Calculated properties

1. TiRu3O8 (C2/m), under uniaxial strain of -3% in the [001] direction: GFN1-xTB (tight binding) E_strain 2.517 meV/atom, uniaxial stress σ (positive in tension) -3.605 GPa
2. KGeAsCl2 (P-6m2), at 1.5 gigapascals: PET-MAD-S 1.6 (machine-learned potential) volume per atom 27.4 Å^3/atom
3. BiAgSeTe (R3m): RPBE (remark: doubtful: it includes the strain energy of another functional's geometry) formation energy per atom -0.14 eV atom⁻¹
4. Ba3SrNb2O9 (P-3m1), under uniaxial strain of -1% in the [0001] direction: DFT (PBEsol) mean transverse strain ε_trans 0.253 %